Calculated properties

Within vdW-DF2, Cu<sub>2</sub>SnBr<sub>6</sub> (#148) (P = 8 GPa) is found to have a lowest optical phonon frequency at Γ (imaginary shown as negative) of 31.67 1/cm.

Within LDA, ScTi3N4 (Cmmm) is found to have a calculated energy gap of 0.00 eV.

Within LDA, Ca<sub>2</sub>ZnSn (#123) is found to have a formation energy of -0.49 eV per atom.

Sr2AlIn3 (Cm) was studied in r²SCAN, where its average of the 4 shortest interatomic distances from the Al site equals 2.883 Å.

Within PBEsol, Be5CdTe6 (P31m) is found to have a cell volume per atom of 23.7 Å^3/atom.

NbCoNiAl (#216) was studied in PBEsol, where its elastic stiffness c12 equals 189.6 GPa, its elastic stiffness c44 equals 85.80 GPa, its maximum site-projected spin moment equals 0.510 μB, its Poisson's ratio ν<sub>H</sub> in the Hill approximation equals 0.389, its aggregate compressional wave velocity V<sub>P</sub> equals 5.918 km/s and its S-wave velocity of the polycrystalline material equals 2.522 km/s.

Within SevenNet-l3i5 (machine-learned potential), Nb10CoRh (C2/m) is found to have an isotropic shear modulus μ (Hill approximation) of 23.70 GPa, a Young's modulus (Voigt–Reuss–Hill average) of 68.18 GPa, a frequency of the highest optical mode at Γ in the computed cell of 208.4 1/cm, a Poisson's ratio ν<sub>H</sub> in the Hill approximation of 0.438, an aggregate compressional wave velocity V<sub>P</sub> of 5.005 km/s and a S-wave velocity of the polycrystalline material of 1.658 km/s.

Within PET-OMat-S (machine-learned potential), Ge5SiC2 (R3m) (remark: without LO-TO splitting) is found to have a highest phonon wavenumber at q = 0 (without LO–TO splitting) of 639 1/cm.

IrSiS (#14) was studied in B1WC, where its calculated smallest direct gap equals 2.165 eV.

Within r²SCAN, BaMgW2O8 (I-4m2) (remark: doubtful) is found to have a hole conductivity effective mass (directional harmonic mean) of 2.103 m₀.

Within PBEsol, V<sub>6</sub>NiPt (#200) is found to have a formation energy of -0.31 eV per atom.

Rh3Ag (Cmmm) was studied in rev-vdW-DF2, where its D(E) averaged from about 0.2 eV below to about 0.2 eV above E<sub>F</sub> equals 1.733 states/eV per atom and its average band velocity magnitude at E<sub>F</sub> equals 3.004 10⁵ m/s.

In<sub>5</sub>P<sub>3</sub>As<sub>2</sub> (#44) was studied in PBEsol, where its cell volume per atom equals 26.5 Å^3/atom.

BaMnSnSb (#63) was studied in PBEsol+SOC, where its largest absolute orbital contribution to an atom's magnetic moment equals 0.038 μB.

Within TM, TiRu<sub>5</sub> (#38) is found to have a D(E) averaged from about 0.4 eV below to about 0.4 eV above E<sub>F</sub> of 1.116 states/eV per atom.

CsK<sub>4</sub>ClI<sub>4</sub> (#71) was studied in HSE06, where its frequency of the highest optical mode at Γ in the computed cell equals 119.1 1/cm and its mixing enthalpy with respect to Immm Cs<sub>5</sub>ClI<sub>4</sub> and Immm K<sub>5</sub>ClI<sub>4</sub> equals 9.436 meV per atom.